DFT results

formula & space group & theory & remark & average volume per atom [Å3/atom] \\
\hline
CdCu₂GeSTe₃ & Cm, no. 8 & GGA-PBEsol & - & 26 \\
K₂TeIBr₃ & Fmm2, no. 42 & r²SCAN & - & 38 \\
Ca₉TeSe₂C₉ & P6̄2m, no. 189 & GGA-PBEsol & - & 19 \\
Ta2SnSe4 & Imm2 & r²SCAN & - & 24 \\
SnMg₄GeO₈ & F4̄3m, no. 216 & MACE-MPA-0 (machine-learned potential) & - & 11 \\
ZrSc₄Mg & P4/mmm, no. 123 & GGA-PBEsol & - & 23 \\
ordered Sr₂Al₂.₅Ga₀.₅ & Amm2, no. 38 & r²SCAN & - & 30 \\
Pt₂ScSi & Cmcm, no. 63 & GGA-PBEsol & - & 16 \\
Ga₄CoRuSc₃ & P6̄, no. 174 & r²SCAN & - & 16 \\
V3Zn3Al & P63/m & r²SCAN & - & 14 \\
SrGeF & C2/m & PET-MAD-S 1.6+D3(BJ) (machine-learned potential) & - & 20 \\
Au₃AgCa₂Ge₂S₈ & P2, no. 3 & GGA-PBEsol & - & 22 \\
La2SeSTe4 & Amm2 & r2SCAN+D3(BJ) & - & 29 \\
SnAu₉ & C2/m, no. 12 & GGA-PBEsol & - & 18 \\
CrMo₂W & F4̄3m, no. 216 & MACE-MPA-0 (machine-learned potential) & - & 15 \\
AlSr₃O & Pm3̄m, no. 221 & r2SCAN+rVV10 & - & 27 \\
SnGeSi4N8 & Pm & r²SCAN & - & 12 \\
SrPt2Ge & P63/mmc & MACE-MPA-0 (machine-learned potential) & - & 22 \\
HgP₂ & Cm, no. 8 & r²SCAN & - & 24 \\
CuLaCaTe₃ & P2₁/m, no. 11 & r²SCAN & - & 32 \\
ordered Zr₀.₆₂₅Ti₀.₃₇₅Se & Cm, no. 8 & r²SCAN & - & 20 \\
BiRuPb₂O₆ & P2₁/c, no. 14 & HSE & not the ground state & 15 \\
Sn₃Zn₄SiP₈ & C2, no. 5 & PET-MAD-S 1.6 (machine-learned potential) & - & 22 \\
La2Pt3ZnSn4 & P-4m2 & optPBE-vdW & - & 24 \\
HgLi₄Hf & C2/m, no. 12 & MACE-MPA-0 (machine-learned potential) & - & 19 \\
Ba2SrLaRuZnO8 & Amm2 & SevenNet-0 (machine-learned potential) & - & 15 \\
NaYTl2Cl6 & R-3 & r²SCAN & - & 29 \\
CuBe₃S₄ & P4̄3m, no. 215 & r²SCAN & - & 15 \\
Pt₄Rb₂SeS₅ & Cm, no. 8 & r²SCAN & - & 25 \\
Mg₆Sb₂N & Fm3̄m, no. 225 & LAK & - & 19 \\
SnGaNiSiO₆ & R3, no. 146 & PET-OMat-S (machine-learned potential) & - & 10 \\
Sr4SiGeO8 & Cmmm & GGA-PBEsol & - & 12 \\